Calculated properties

Calculations on tantalum molybdenum ruthenium silicide (Ta$_2$MoRu$_3$Si$_3$) (space group #38) with DFT (r2SCAN) (remark: doubtful: the average over energy may be far from the value at the Fermi level itself, and can even change the other way) yield an average DOS within approximately ±0.2 eV of the Fermi level of 0.595 states/eV per atom.

Calculations on LiAg$_2$Bi intermetallic (space group #225) with DFT-PBE (remark: doubtful) yield an average DOS within approximately ±0.2 eV of the Fermi level of 0.173 states/eV per atom.

Calculations on scandium cobalt iron oxide (Sc$_2$CoFeO$_6$) (space group #146) with RPBE yield an average DOS within approximately ±0.2 eV of the Fermi level of 0.438 states/eV per atom, a spin polarisation near the Fermi level of 88.95 % and a largest on-site spin moment of 3.137 μ_B.

With DFT (LDA), we obtain for SiGa (space group #221) (remark: doubtful) an average DOS within approximately ±0.2 eV of the Fermi level of 0.442 states/eV per atom.

Calculations on CrFeB8 (space group P2/m) with rSCAN yield an average DOS within approximately ±0.2 eV of the Fermi level of 0.114 states/eV per atom.

With DFT-PBEsol, we obtain for ordered Sn$_{0.5}$Ge$_{0.5}$Pb$_2$ (space group #156) an average DOS within approximately ±0.2 eV of the Fermi level of 0.233 states/eV per atom.

With DFT-PBEsol, we obtain for WC-type tantalum arsenide an average DOS within approximately ±0.2 eV of the Fermi level of 0.144 states/eV per atom, a G$_{Hill}$ of 114.5 GPa, a Hill Young's modulus E$_H$ of 285.5 GPa, an elastic constant C$_{11}$ of 263.7 GPa, an elastic constant C$_{12}$ of 108.7 GPa and an elastic constant C$_{13}$ of 155.6 GPa.

With DFT-PBE, we obtain for In$_2$PbGeO$_4$ (space group #164) (at a pressure of 4 GPa) an average DOS within approximately ±0.2 eV of the Fermi level of 0.450 states/eV per atom.